rigid-ion Morse (force field) gives ordered Mg0.2Zn0.8O (space group I-4) a shear modulus (Hill average) of 36.27 GPa, a Young's modulus (Hill average) of 100.4 GPa, an elastic constant C11 of 182.8 GPa, an elastic constant C12 of 116.7 GPa, an elastic constant C13 of 135.4 GPa and an elastic constant C33 of 164.0 GPa.

r2SCAN meta-GGA gives ordered Sn0.25Si0.25Ge0.5 (space group P-4m2) a shear modulus (Hill average) of 46.90 GPa, a Young's modulus (Hill average) of 114.1 GPa and an energy of mixing from SnGe and SiGe in the F-43m structure of 49.53 meV/atom.

DFT (PBEsol) gives Cs2CdS2O6 (space group R-3m) a shear modulus (Hill average) of 19.03 GPa, a Young's modulus (Hill average) of 48.45 GPa, an elastic constant C11 of 95.68 GPa, an elastic constant C12 of 43.63 GPa, an elastic constant C13 of 18.53 GPa and an elastic constant C33 of 31.07 GPa.

PET-MAD-S 1.6 (machine-learned potential) gives La4N3HF2 (space group Pm) a shear modulus (Hill average) of 26.50 GPa, a Young's modulus (Hill average) of 72.07 GPa and a highest zone-centre vibration of the computed cell of 908.3 cm⁻¹.

MACE-MPA-0 (machine-learned potential) gives ordered Mg0.5Zn0.375Hg0.125Se0.25Te0.75 (space group Cm) a shear modulus (Hill average) of 15.53 GPa, a Young's modulus (Hill average) of 41.19 GPa, a highest zone-centre vibration of the computed cell of 252.4 cm⁻¹, an energy of mixing from Mg2Hg2SeTe3 and Mg2Zn2SeTe3 in the Pmm2 structure of 2.118 meV/atom, a Poisson's ratio (Hill average) of 0.326 and a longitudinal speed of sound in a polycrystal of 3.578 km/s.

SevenNet-0 (machine-learned potential) predicts that ordered Mg0.4Zn0.6S0.6Se0.4 (space group R3m) has a shear modulus (Hill average) of 23.60 GPa, a Young's modulus (Hill average) of 62.48 GPa, an elastic constant C11 of 92.25 GPa, an elastic constant C12 of 45.38 GPa, an elastic constant C13 of 37.50 GPa and an elastic constant C33 of 107.0 GPa.

rigid-ion Morse (force field) gives ordered Sn0.5Si0.5O2 (space group Cmmm) a shear modulus (Hill average) of 118.3 GPa and a Young's modulus (Hill average) of 308.1 GPa.

PET-OMat-S (machine-learned potential) gives Co3Re (space group Imm2) a shear modulus (Hill average) of 111.4 GPa, a Young's modulus (Hill average) of 289.2 GPa, a highest zone-centre vibration of the computed cell of 274.2 cm⁻¹, a Poisson's ratio (Hill average) of 0.298, a longitudinal speed of sound in a polycrystal of 5.477 km/s and a transverse speed of sound in a polycrystal of 2.938 km/s.